Computed values

[HSE] Pt₂Zn₃Sn₂ (P6₃/mmc), point defect Al_Zn (9-fold site), substituted fraction x = 1/18: density of states within about 0.4 eV of the Fermi level = 0.219 states/eV per atom
[optB88-vdW] MgPt₆Sn (P4/mmm), point defect Mg_Sn⁰, 32-atom supercell: density of states within about 0.4 eV of the Fermi level = 0.665 states/eV per atom
[GGA-PBEsol] L21 HfAu₂In, point defect Mg_In, substituted fraction x = 1/8: density of states within about 0.4 eV of the Fermi level = 0.288 states/eV per atom
[HSE] Ba₄PdCuZn₂ (P6̄m2): density of states within about 0.4 eV of the Fermi level = 0.736 states/eV per atom
[r²SCAN] FeCoAl₂ (P4/mmm), biaxially strained by +2.25% in the (001) plane (remark: doubtful: the cell isn't fully relaxed): density of states within about 0.4 eV of the Fermi level = 0.601 states/eV per atom, spin polarisation near the Fermi level = -53.68 %, largest spin moment on one atom = 1.942 μB
[LDA+SOC] UNi₄Zn (F4̄3m), point defect Ga_Zn, substituted fraction x = 1/4: density of states within about 0.4 eV of the Fermi level = 1.302 states/eV per atom
[LDA] PdCoIn₄ (P4/mmm): density of states within about 0.4 eV of the Fermi level = 0.582 states/eV per atom
[HSE12s] Pd₂Se₃ (R3̄c), point defect Pd_Se⁰, 30-atom supercell: density of states within about 0.4 eV of the Fermi level = 0.411 states/eV per atom